r2SCAN+rVV10//rev-vdW-DF2 run on W(CO)3(ads) → W(CO)2(ads) + CO(ads) on W(110) (remark: this method puts whole depositions too far uphill) finished: reaction energy E_rxn, non-interacting separate adsorbates = -0.17 eV
r2SCAN on r2SCAN+rVV10 geometries run on glassy GeS2, reaction Ge-S + NH3 → Ge-NH2 + H-S of one molecule with one Ge-S bond, at one 2.14 Å bond picked for a low transition state, with the attacked Ge bonded to 3 S, and the leaving S to 2 Ge at an angle of 100° to the bond (remark: the same calculation in r2SCAN+rVV10 missed its lab check on reaction energies; a learned potential made the glass; the attacked bond doesn't fully break) finished: reaction energy ΔE referenced to the isolated molecule and the bare glass, negative if favorable = -0.44 eV